DFT results

When Cu1 Rh2 Zn3 (#65) is calculated with r2SCAN meta-GGA, the DOS at the Fermi level is 0.17 per eV per atom.

We ran r2SCAN meta-GGA on half-Heusler MgPdSb and found that its DOS at the Fermi level is 0.40 per eV per atom.

When Ag1 Au1 Sc3 (#63) is calculated with r2SCAN meta-GGA, the DOS at the Fermi level is 0.73 per eV per atom.

We ran r2SCAN+rVV10 on As10 Te3 (#166) and found that its DOS at the Fermi level is 0.090 per eV per atom.

We ran r2SCAN meta-GGA on Sc2SnC (P63/mmc) and found that its DOS at the Fermi level is 0.41 per eV per atom.

We ran r2SCAN meta-GGA on Ge2 Ir1 Mg4 Rh1 (#187) and found that its DOS at the Fermi level is 0.25 per eV per atom.

We ran r2SCAN meta-GGA on Ge3 Lu5 (#193) and found that its DOS at the Fermi level is 0.43 per eV per atom.

When BaSr2Ca2 (P4/mbm) is calculated with r2SCAN meta-GGA, the DOS at the Fermi level is 0.96 per eV per atom.

When Fe2 Ga2 Ir1 Rh1 Ti2 (#115) is calculated with r2SCAN meta-GGA, the DOS at the Fermi level is 0.027 per eV per atom.

We ran r2SCAN meta-GGA on ordered BaIn1.5Ga2.5 (#115) and found that its DOS at the Fermi level is 0.30 per eV per atom.

When B1 Ni2 Ru1 Y1 (#123) is calculated with r2SCAN meta-GGA, the DOS at the Fermi level is 0.16 per eV per atom.

When Ni1 Pt1 Sc2 (#123) is calculated with r2SCAN meta-GGA, the DOS at the Fermi level is 0.61 per eV per atom.

We ran r2SCAN meta-GGA on Al1 Ga2 Ni1 Pt2 Zr3 (#38) and found that its DOS at the Fermi level is 0.22 per eV per atom.

We ran r2SCAN meta-GGA on Fe2 Sn1 (#62) and found that its DOS at the Fermi level is 0.75 per eV per atom.

When Fe1 Zn5 Zr6 (#71) is calculated with r2SCAN meta-GGA, the DOS at the Fermi level is 0.62 per eV per atom.

We ran r2SCAN meta-GGA on Al2 Mg1 Y3 (#123) and found that its DOS at the Fermi level is 0.50 per eV per atom.